DFT results

rhombohedral Ca₂Pt₆AlB (R3̄m, No. 166) by DFT (r2SCAN) => states at the Fermi level per eV per atom of its element (Ca 3d) 0.16, states at the Fermi level per eV per atom of its element (Pt 5d) 0.27, states at the Fermi level per eV per atom of its element (Al 3p) 0.47, states at the Fermi level per eV per atom of its element (B 2p) 0.37
monoclinic CaCuZn (C2/m, No. 12) by DFT (r2SCAN) => permittivity at 633 nm (ε1) -12, permittivity at 633 nm (ε2) 17
monoclinic CsKCuAs (P2₁/m, No. 11) by r2SCAN+rVV10 shifted to the HSE06 gap => refractive index at long wavelengths 2.52, electronic permittivity 6.34, refractive index at 589 nm 3.17, birefringence at long wavelengths 0.287, birefringence at 589 nm 1.243, onset of direct absorption at 1 per μm 1.98 eV
orthorhombic RbHgICl₂ (Pmmn, No. 59) by r2SCAN+rVV10 shifted to the HSE06 gap => refractive index at 589 nm (along a) 1.83, refractive index at 589 nm (along b) 1.96, refractive index at 589 nm (along c) 2.22